First-principles data

Compound, Symmetry, System, Functional, Result
CoZnSn, Cmcm, 119Sn Mössbauer spectrum, DFT-r2SCAN, isomeric shift of Sn referred to CaSnO3 or SnO2 1.79 mm/s; nuclear quadrupole splitting of Sn 0.81 mm/s; electric field gradient (EFG) Vzz at tin nuclei -9.75 ×10²¹ V/m²; ηQ(Sn) 0.13
Pt5Cu4Ga, #123, -, DFT-r2SCAN, unscreened Drude plasma frequency ħω_p 6.37 eV; minimum unscreened plasma energy over polarizations 5.88 eV; −Re(ε)/Im(ε) at a wavelength of 633 nm 0.38; αs (opaque sample) 33 %; luminous transmittance T_lum for a 10 nm thin film 27 %; width of the hyperbolic region 0.00 eV
La3RhAl, #12, -, DFT-r2SCAN, real part of the dielectric constant at a wavelength of 633 nm -3.4; imaginary permittivity ε″ at 633 nm 21
MgTi6S12, C2/m, -, DFT-r2SCAN, width of the hyperbolic region 0.35 eV; interband ε2 averaged over 800–2500 nm 4.2
Hf5Zr5Ga6, Amm2, -, DFT-r2SCAN, average net Bader charge per Hf atom 1.02 e; average net Bader charge per Zr atom 1.14 e; average net Bader charge per Ga atom -1.81 e
CaPdAl, #57, -, DFT-r2SCAN, real part of the dielectric constant at a wavelength of 633 nm -6.3; imaginary permittivity ε″ at 633 nm 14
NiRh14Al, P4/mmm, -, DFT-r2SCAN, cell volume per atom 13.6 Å³/atom
BaZn2Sb2, Pnma, -, r2SCAN+rVV10, K/μ 1.91; longitudinal sound velocity vL 3.62 km s⁻¹; S-wave velocity VS 2.01 km s⁻¹; average acoustic velocity 2.24 km s⁻¹; Debye temperature 221 K; κ_min 0.47 W m-1 K-1